First-principles data

ScPSe2S2 in P-1 was studied in r2SCAN+rVV10 shifted to the HSE06 gap, where its n (λ = 589 nm, E at 33° to c) equals 2.60, its principal refractive index at 589 nm (31° from b) equals 2.76 and its refractive index at 589 nm for light polarized at 4° to a equals 2.96.

orthorhombic NbBr2Cl2 in Immm, #71 was studied in r2SCAN+rVV10 shifted to the HSE06 gap, where its real part of the refractive index for E ∥ a at 589 nm equals 2.75, its refractive index n_b at 589 nm equals 2.53 and its refractive index along the c axis at 589 nm equals 2.27.

orthorhombic KPbBrF2 in Cmcm, #63 was studied in r2SCAN shifted to the HSE06 gap, where its real part of the refractive index for E ∥ a at 589 nm equals 1.86, its refractive index n_b at 589 nm equals 1.82 and its refractive index along the c axis at 589 nm equals 1.86.

Within r2SCAN+rVV10 shifted to the HSE06 gap, K3Ce2ScSe6 in C2/m is found to have an index of refraction at 589 nm for light polarized perpendicular to the ab-plane of 2.08, a refractive index n_b at 589 nm of 2.22 and a real part of the refractive index for E ∥ a at 589 nm of 2.22.

LiAcMgSe3 in P21/m was studied in r2SCAN shifted to the HSE06 gap, where its refractive index at 589 nm for light polarized at 52° to a equals 2.52, its n (λ = 589 nm, E at 36° to c) equals 2.59 and its refractive index n_b at 589 nm equals 2.61.

monoclinic KNbSiO5 in C2/c, #15 was studied in r2SCAN shifted to the HSE06 gap, where its refractive index at 589 nm nearly parallel to a* equals 1.93, its refractive index n_b at 589 nm equals 1.96 and its n (λ = 589 nm, E at 4° to c) equals 2.10.

trigonal LiTlPuBr6 in P-31c, #163 was studied in r2SCAN+rVV10 shifted to the HSE06 gap, where its ordinary-ray index of refraction at a wavelength of 589 nm equals 2.16 and its refractive index along the c axis at 589 nm equals 2.26.

Within r2SCAN shifted to the HSE06 gap, trigonal cesium hexafluorozirconate (Cs2ZrF6) in P-3m1, #164 is found to have an ordinary-ray index of refraction at a wavelength of 589 nm of 1.52 and a refractive index along the c axis at 589 nm of 1.51.